According to r2SCAN shifted to the HSE06 gap, Ag1 O8 Rb1 Se2 in C2/m, No. 12 has a principal index of refraction at λ = 589 nm with vibration direction 20° from c of 1.76, a refractive index for 589 nm light polarised parallel to the b-axis of 2.52 and an index of refraction at 46° to the a-axis for a wavelength of 589 nm of 2.66.

According to r2SCAN shifted to the HSE06 gap, H2 O3 P1 Rb1 S1 in Cm, No. 8 has an index of refraction at 33° to the a-axis for a wavelength of 589 nm of 1.63, a refractive index for 589 nm light polarised parallel to the b-axis of 1.65 and a principal index of refraction at λ = 589 nm with vibration direction 16° from c of 1.77.

At the r2SCAN shifted to the HSE06 gap level, Be1 Na1 O4 V1 in I-4, No. 82 shows a real part of the refractive index at 589 nm with the electric field perpendicular to c of 1.88 and a c-axis refractive index at 589 nm of 1.84.

According to r2SCAN+rVV10 shifted to the HSE06 gap, C5H9Cl4FeN2 in P21 has a refractive index for 589 nm light polarised parallel to the b-axis of 1.74, a principal index of refraction at λ = 589 nm with vibration direction 38° from c of 1.74 and an index of refraction at 38° to the a-axis for a wavelength of 589 nm of 1.78.

At the r2SCAN+rVV10 shifted to the HSE06 gap level, Bi1 K2 Pu1 S4 in P2/m, No. 10 shows a RI (λ = 589 nm, ⊥ ab plane) of 2.28, a na(589 nm) of 2.50 and a refractive index for 589 nm light polarised parallel to the b-axis of 2.54.

At the r2SCAN shifted to the HSE06 gap level, calcium tellurite (CaTeO3) in Pnma, No. 62 shows a na(589 nm) of 1.91, a refractive index for 589 nm light polarised parallel to the b-axis of 2.05 and a c-axis refractive index at 589 nm of 2.06.

According to r2SCAN+U shifted to the HSE06 gap, Cl9 Li1 Tl3 V2 in C2/m, No. 12 has an index of refraction at 38° to the a-axis for a wavelength of 589 nm of 1.81, a refractive index for 589 nm light polarised parallel to the b-axis of 2.09 and a principal index of refraction at λ = 589 nm with vibration direction 38° from c of 2.10.

According to r2SCAN+U+rVV10 shifted to the HSE06 gap, Ca1 Cl8 Fe2 in C2/c, No. 15 has an index of refraction at 65° to the a-axis for a wavelength of 589 nm of 1.82, a principal index of refraction at λ = 589 nm with vibration direction 22° from c of 1.86 and a refractive index for 589 nm light polarised parallel to the b-axis of 1.90.